DFT results

r²SCAN+rVV10 predicts that K2BaPo2 [P-3m1] has an E_form of -1.34 eV/atom.
r²SCAN gives HfTa2C3 [Immm] an E_form of -0.85 eV/atom.
r²SCAN+rVV10 predicts that LaPt4In [F-43m] has a calculated band-gap energy of 0.00 eV.
PBEsol gives Si: silicon with 1 C and 2 N added, and 1 Si removed, structure 8105ea an energy relative to the starting structure of -1.60 eV.
r²SCAN predicts that ReAl12 (110) [Im-3] (another cut) has a surface formation energy of 1.36 J m⁻².
r²SCAN+rVV10 predicts that CsAu4InS4 (201) [P42/nmc] has a VBM depth below vacuum of 4.97 eV.
r²SCAN+U ΔSCF gives KAlF4 [P4/mbm] an energy distance of the 5d state of divalent europium below the bottom of the conduction band of 1.53 eV.
r²SCAN+rVV10 gives the (100) surface of La2IrSn [I4/mmm] a surface formation energy of 0.24 J m⁻².
HSE06 gives RbKCuP [P21/m] a calculated minimum direct band gap of 1.85 eV.
B3LYP-D3(BJ) predicts that B(CC(F)(F)F)Cl2 at 100 °C has a transition-state energy on oxide of 0.22 eV and a ΔE_rxn on oxide of -0.74 eV.
r²SCAN predicts that Mg2GaSbO6 [R3] has a total magnetic moment per atom of 0.00 μB/atom.
r²SCAN predicts that Ca2BeH6 [Fm-3m] has a total magnetic moment per atom of 0.00 μB/atom.
r²SCAN gives Fe2AlB2 MAB phase (111) (remark: on (111), nearest to Fe) an energy barrier for H2 dissociation from the molecularly adsorbed state (r²SCAN) of 0.08 eV and a DFT-r2SCAN transition-state energy for bond cleavage in H2 of -0.43 eV.
PBE predicts that LiPt2 (100) [Fd-3m] has a surface formation energy of 1.32 J m⁻².
As measured, Li2GeO3 (phase not stated) has an optical gap of 6.0 eV (approximate value, photoluminescence). HSE06 predicts that Li2GeO3 [C2/m] has a calculated band-gap energy of 6.42 eV.
r²SCAN gives LaNiSi2 [Cmcm] a cell volume per atom of 18.0 A^3/atom.
r²SCAN predicts that BaRu2SiAs (001) [I4mm] (another cut) has a surface formation energy of 0.91 J m⁻².
r²SCAN predicts that BaSrPdAg [Pmmn] has a cell volume per atom of 31.8 A^3/atom.
r²SCAN+rVV10 predicts that TlBiSb2O8 [C2] has a cell volume per atom of 13.3 A^3/atom.
r²SCAN predicts that MgBeC [P4/nmm] has a calculated band-gap energy of 1.77 eV.
PBEsol predicts that NiGeTe [P21/c] has a volumetric mass density of 7.72 g cm⁻³ and a DOS at E_F of 0.30 per eV per atom.
r²SCAN+rVV10 predicts that CdBrCl [P2/m] has a calculated band-gap energy of 3.56 eV.
r²SCAN+rVV10 predicts that LiCuTe [P63mc] has a total magnetic moment per atom of 0.00 μB/atom.
HSE06 predicts that Li3Mg2SbTe2 [P63mc] has a calculated band-gap energy of 2.49 eV.